Computed values

BL LaAgP₂Se₆; r2SCAN+rVV10; out-of-plane interlayer force constant per unit area 43.3 GPa/nm; shear stiffness 19.2 GPa/nm; vertical separation Δz from the lower layer's top atom to the upper layer's bottom atom 3.101 angstrom
bilayer Pb3As2Te6; r2SCAN+rVV10; out-of-plane interlayer force constant per unit area 26.7 GPa/nm; shear stiffness 17.3 GPa/nm; vertical separation Δz from the lower layer's top atom to the upper layer's bottom atom 2.711 angstrom
BL CuTe; r2SCAN+rVV10; out-of-plane interlayer force constant per unit area 46.2 GPa/nm; shear stiffness 20.6 GPa/nm; vertical separation Δz from the lower layer's top atom to the upper layer's bottom atom 3.282 angstrom
two-layer arsenic (group 64); r2SCAN+rVV10 (remark: this method failed a lab check: normal stiffness); out-of-plane interlayer force constant per unit area 88.7 GPa/nm
BL InBr₃; r2SCAN+rVV10 (remark: this method failed a lab check: normal stiffness); out-of-plane interlayer force constant per unit area 37.9 GPa/nm
BL TaPtTe₅; r2SCAN+rVV10; out-of-plane interlayer force constant per unit area 51.7 GPa/nm; shear stiffness 10.0 GPa/nm; vertical separation Δz from the lower layer's top atom to the upper layer's bottom atom 2.361 angstrom